Compound	Space group	Case	Functional	Remark	Work function [eV]
NbRu3Ge2	P4/mmm	(101) surface, 8.6 Å film	r2SCAN meta-GGA	-	4.39
CuHgO$_2$(0 1 0) surface	C2/m	7.5 Å slab	DFT (PBEsol)	-	5.08
TiNi$_3$(1 0 0) surface	I4/mmm	7.1 Å slab	r2SCAN meta-GGA	-	4.37
Mg8ScPt6	R-3	(11-20) surface, 7.7 Å film	DFT (PBEsol)	-	4.03
ScIrGa(1 0 0) surface	Pnma	9.5 Å slab	optB86b-vdW	-	3.40
TaAu$_2$Cu	-	slab model of the (110) surface, approximately 8 Å thick, with Li on the outermost Au sites	HSE06 hybrid DFT	-	3.32
FePd$_2$O$_6$	-	neutral iron vacancy (VFe) in a sheet, 36-atom host supercell	r2SCAN+rVV10	-	7.47
Ti$_4$C$_3$Bi(11-20) surface	R-3m	7.9 Å slab	r2SCAN meta-GGA	-	3.67
Ag$_2$GeTe$_3$(1 0 0) surface	Imm2	8.9 Å slab	DFT (PBEsol)	-	4.88
zirconium(I) chloride	-	neutral chlorine vacancy (VCl) in a sheet, 36-atom host supercell	r2SCAN meta-GGA	doubtful	4.49
Hf$_2$ZrIrAu$_2$Al$_3$(0 1 0) surface	Amm2	17.5 Å slab	WC	-	3.71
ScNiAl$_2$(0 0 1) surface	Cmcm	10.0 Å slab	r2SCAN+rVV10	-	4.07